DFT results

Formula; Symmetry; Case; Theory; Remark; Result; experimental value
NiHg2CdPb2 (11-20); R-3m; 4.6 Å film; GGA-PBEsol; -; E_surf 0.56 J/m^2; -
Al4CO4; Cmc2_1; O-site N (N_O) (site 3 of 3), 1 in 16; GGA-PBEsol; -; ΔE_sub 5.03 eV; -
BN; P-6m2; two-dimensional (2D) nanosheet, 2 layers; GLLB-SC; -; harmonic mean of the directional hole effective masses 3.016 m_e; -
Hf3CN2; P6_322; -; optB88-vdW; -; D(E) averaged from about 0.4 eV below to about 0.4 eV above E_F 0.274 states/eV per atom; -
SnHfSi2O8; P-1; -; GGA-PBE; -; "alloy formation enthalpy from the C2/m parent compounds SnSi3O8 and SnHf3O8 46.07 meV per atom; harmonic mean of the directional hole effective masses 1.768 m_e"; -
ThTl3; -; (111) slab, about 11 Å thick, with La for the outermost Th; GGA-PBEsol; -; calculated energy gap 0.00 eV; -
TiMoS2Se2; P3m1; Se-site Sb (Sb_Se) (next to 3 Ti), 1 in 8; rev-vdW-DF2; -; ΔE_sub 1.32 eV; -
1T-SnSe2; P-3m1; sheet, 2 layers; optB88-vdW; -; EA 5.64 eV; SnSe2 (P-3m1): electron affinity 5.18 eV (n-type)
GaAlN2; P3m1; (11-20) surface, 7.9 Å film; GGA-PBEsol; -; E_surf 2.13 J/m^2; -
Cs2LiIrC6N6; Fm-3m; neutral Cs monovacancy (V_Cs), 32-atom cell, from the pure elements; rev-vdW-DF2; doubtful: it includes the strain energy of another functional's geometry; formation energy 5.58 eV; -
NbWGe2Si2 (010); Amm2; 4.7 Å film; GGA-PBEsol; doubtful: it includes the strain energy of another functional's geometry; E_surf 1.96 J/m^2; -
SbAsNb2O8; Pm; -; MACE-MPA-0+D3(BJ) (machine-learned potential); -; E_f -2.08 eV per atom; -
Ti3AlC; Pm-3m; neutral C-on-Al antisite, 35-atom cell; DFT-LDA; -; D(E) averaged from about 0.4 eV below to about 0.4 eV above E_F 0.665 states/eV per atom; -
InGaAlP3 (010); Imm2; 8.0 Å film; GGA-PBE; -; "mean nearest-neighbour distance 2.395 Å; distance between the top and bottom atomic planes of the slab 6.550 Å; minimum interatomic distance 2.341 Å"; -
Hg2SeS; P-4m2; -; GGA-PBE; doubtful; "arithmetic mean of the Voigt and Reuss shear moduli 13.38 GPa; polycrystalline Young's modulus (Hill) 36.64 GPa; Poisson's ratio ν_H in the Hill approximation 0.369; speed of sound (longitudinal, polycrystalline) 2.959 km/s; transverse elastic wave velocity in the polycrystal 1.348 km/s; Debye temperature Θ_D from the average sound velocity 147.4 K"; -
GeSi3C3Sn; P3m1; Si-site Sb (Sb_Si) (next to 3 C), 1 in 12; SCAN; doubtful: it includes the strain energy of another functional's geometry; ΔE_sub 2.37 eV; -